Simulation summary

InGaZnO<sub>4</sub> (amorphous), H atom (neighbours Zn at 1.71 Å (which has 4 O), In at 1.86 Å (5 O); nearest O at 2.43 and 2.66 Å) at interstitial H (charge -1; as H on metal; nearest metals Zn at 1.7 Å, In at 1.9 Å, Zn at 2.6 Å, Zn at 3.4 Å and Ga at 3.4 Å) by HSE06 on r2SCAN geometries (remark: such values missed their lab check, which had only other elements; a learned potential made the glass; usually not the lowest form at this charge) → nuclear quadrupole coupling constant C_Q of ²H 0.082 MHz, electric field gradient asymmetry parameter 0.06